Computed values

crystal; space group; method; result
hexagonal TiZn3; P63/mmc; DFT-r2SCAN; "interband imaginary permittivity ε″ at 3 eV 9.7; interband imaginary permittivity ε″ at 5 eV 23"
tetragonal VCo2Zn; P4/mmm; DFT-r2SCAN; "Re ε_r at 633 nm wavelength 11; imaginary relative permittivity (2nk) at 633 nm 30"
tetragonal LiCuGa2Te4; I-4; r2SCAN+rVV10; volume per atom 28 A^3/atom
orthorhombic Ca2IrPdSn4; Amm2; DFT-r2SCAN; "Ca 3d partial density of states at the Fermi level per eV per Ca atom 0.25; Ir 5d partial density of states at the Fermi level per eV per Ir atom 0.45; Pd 4d partial density of states at the Fermi level per eV per Pd atom 0.18; Sn 5s partial density of states at the Fermi level per eV per Sn atom 0.082; Sn 5p partial density of states at the Fermi level per eV per Sn atom 0.31"
trigonal Ba12SrCa3Ru8O36; P-3m1; DFT-r2SCAN; in-plane (ab) electron effective mass 2.4 m_e
monoclinic MgAs2S4; C2/m; r2SCAN+rVV10; "B/G 1.31; longitudinal wave velocity 4.04 km/s; shear sound velocity 2.48 km/s; mean acoustic wave velocity 2.74 km/s; θ_D 293 K; κ_L,min 0.65 W/mK"
KAuBr4; P21/c; r2SCAN+rVV10; electron effective mass m* 0.64 m_e
DyRh3Si2; P6/mmm; DFT-r2SCAN; "Dy 5d partial density of states at the Fermi level per eV per Dy atom 0.25; Rh 4d partial density of states at the Fermi level per eV per Rh atom 0.20; Si 3p partial density of states at the Fermi level per eV per Si atom 0.20"
HfCuGa2; Cmcm; DFT-r2SCAN; "Hf 5d partial density of states at the Fermi level per eV per Hf atom 0.96; Cu 3d partial density of states at the Fermi level per eV per Cu atom 0.15; Ga 4s partial density of states at the Fermi level per eV per Ga atom 0.047; Ga 4p partial density of states at the Fermi level per eV per Ga atom 0.21"
trigonal Cs3NaHg2F8; P-3m1; DFT-r2SCAN; "in-plane (ab) hole effective mass 8.0 m_e; hole mass parallel to the c-axis 30 m_e"
RaBiO2Br; Cmcm; r2SCAN+rVV10; energy separation between the two highest valence bands 0.47 eV
trigonal Ti10Sn6Sb; P-31m; DFT-r2SCAN; density of states at the Fermi energy 0.56 per eV per atom
hexagonal Sr3PdIn3Sn2; P-62m; DFT-r2SCAN; "Pd 4d orbital occupancy per atom 9.4; occupied Pd 4d band centre relative to E_F -2.66 eV; In 5s orbital occupancy per atom 1.3; occupied In 5s band centre relative to E_F -5.38 eV; In 5p orbital occupancy per atom 2.3; occupied In 5p band centre relative to E_F -2.44 eV"
NbFeRhPt; Pmmm; DFT-r2SCAN; "NN Fe–Pt separation 2.71 Å; NN Nb–Rh separation 2.71 Å"
orthorhombic LaGd2Mg3Ir3; Amm2; DFT-r2SCAN; computed band-gap energy 0.0 eV
MgZrPt2Sb2; I-42d; r2SCAN shifted to the HSE06 gap + spin-orbit coupling; "long-wavelength index of refraction 4.26; optical permittivity ε_opt 18.1; refractive index at 589 nm 4.73; optical anisotropy Δn in the long-wavelength limit 0.090; optical birefringence at 589 nm 0.009; direct absorption edge (α = 1 μm⁻¹) 0.59 eV"